{"formula": "beta-Si3N4(0001) surface", "sg": "P63/m, #176", "case": "7.3 Å thick", "experiment": "Si3N4 (amorphous): electron affinity = 2.1 eV", "xc": "HSE06@PBE", "conduction band minimum below the vacuum level [eV]": 3.3}
{"formula": "trirutile MgBi2O6(1 0 0) surface", "case": "4.9 Å thick", "xc": "r2SCAN0", "conduction band minimum below the vacuum level [eV]": 6.5}